Computed values

| crystal | symmetry | case | theory | remark | ²⁹Si Fermi contact term [MHz] | silicon-29 dipolar hyperfine coupling constant (A∥ − A_iso)/2 [MHz] |
|---|---|---|---|---|---|---|
| 4H-silicon carbide | - | rhenium dopant on a silicon site (Re_{Si}), 4H polytype, charge 0, spin 1/2, on the hexagonal site of Si, about Cs symmetry, nucleus: Si with 4 C at 1.88 to 1.90 Å, 3.1 Å from the atom with the most spin, mean of 2 alike | DD-PBE0 on HSE06 geometries | a mean over unlike nuclei or directions; the isotropic part lacks core polarization | -45.1 | -3.81 |
| silicon | - | complex of a substitutional platinum atom and a substitutional tin atom (Pt_{Si}–Sn_{Si}), charge +1, spin 1/2, about Cs symmetry, nucleus: Si with 4 Si at 2.35 to 2.36 Å, 3.77 Å from the atom with the most spin | DD-PBE0 on HSE06 geometries | the isotropic part lacks core polarization | -9.08 | -2.74 |
| zirconium orthosilicate | I4_1/amd, tetragonal | complex of an aluminum dopant on a silicon site and a fluorine dopant on an oxygen site (Al_{Si}–F_{O}), charge -1, spin 1/2, about Cs symmetry, nucleus: Si with 4 O at 1.61 to 1.63 Å, 3.67 Å from the atom with the most spin, mean of 2 alike | r²SCAN on HSE06 geometries | the isotropic part lacks core polarization | -0.91 | -0.67 |
| zinc-blende SiGe | F-43m | interstitial vanadium (V, which isn't a vacancy), an ordered alloy, charge 0, spin 1/2, about C3v symmetry, nucleus: Si with 4 Ge at 2.39 to 2.48 Å and 1 V at 2.43 Å, 2.43 Å from the atom with the most spin, mean of 3 alike | DD-PBE0 on HSE06 geometries | the ground state is unsure; the isotropic part lacks core polarization | 38.2 | 0.79 |
| hafnium dioxide | Pca2_1, orthorhombic | complex of a silicon dopant on a hafnium site and a silicon dopant on a hafnium site (Si_{Hf}–Si_{Hf}), charge +1, spin 1/2, about C1 symmetry, nucleus: Si with 5 O at 1.69 to 1.81 Å, part of the defect, 1.81 Å from the atom with the most spin | PBEsol on HSE06 geometries | a lower, rearranged state exists; the electron may be partly the host's own; the isotropic part lacks core polarization | 26.3 | -0.35 |
| beta-Si3N4 | P63/m | Hf on Si's site next to O on N's site, charge 0, spin 1/2, on the N site with 3 Si at a mean 1.73 Å, about Cs symmetry, nucleus: Si with 1 O at 1.70 Å and 3 N at 1.70 to 1.71 Å, 3.29 Å from the atom with the most spin | PBEsol on HSE06 geometries | this charge is never the stable one; the isotropic part lacks core polarization | -11.2 | -1.16 |
| hafnon (hafnium orthosilicate) | - | complex of a titanium dopant on a hafnium site and a vacant oxygen site (Ti_{Hf}–Va_{O}), charge -1, spin 1/2, about Cs symmetry, nucleus: Si with 3 O at 1.68 to 1.69 Å, 3.37 Å from the atom with the most spin | hybrid DFT (HSE06) | the isotropic part lacks core polarization | 37.0 | 1.14 |
| low quartz (silicon dioxide) | - | complex of a gallium dopant on a silicon site and a sulfur dopant on an oxygen site (Ga_{Si}–S_{O}), charge +2, spin 1/2, about C1 symmetry, nucleus: Si with 3 O at 1.58 to 1.60 Å and 1 S at 2.35 Å, 2.35 Å from the atom with the most spin | hybrid DFT (HSE06) | the isotropic part lacks core polarization | 19.9 | 0.81 |
| zinc-blende GaP | F-43m | O on P's site next to Si on Ga's site, charge -1, spin 1/2, about C1 symmetry, nucleus: Si with 1 O at 1.60 Å and 3 P at 2.26 to 2.36 Å, part of the defect, 3.74 Å from the atom with the most spin | DD-PBE0 on HSE06 geometries | this charge is never the stable one; rough, as it's sensitive to the k-mesh; the isotropic part lacks core polarization | -8.35 | -0.26 |
| disilicon dinitride oxide | Cmc2_1, orthorhombic | complex of a carbon dopant on a nitrogen site and an oxygen-on-nitrogen antisite defect (C_{N}–O_{N}), charge +1, spin 1/2, about C1 symmetry, nucleus: Si with 1 O at 1.61 Å, 2 N at 1.72 to 1.73 Å and 1 C at 1.81 Å, 1.81 Å from the atom with the most spin | hybrid DFT (HSE06) | the isotropic part lacks core polarization | 32.4 | -1.07 |
| aluminum nitride | - | complex of a silicon dopant on an aluminum site and a vacant nitrogen site (Si_{Al}–Va_{N}), charge -3, spin 1/2, about Cs symmetry, nucleus: Si with 3 Al at 2.32 to 2.35 Å and 2 N at 2.65 to 2.66 Å, part of the defect and with the most spin | r²SCAN on HSE06 geometries | the isotropic part lacks core polarization | -905 | -28.4 |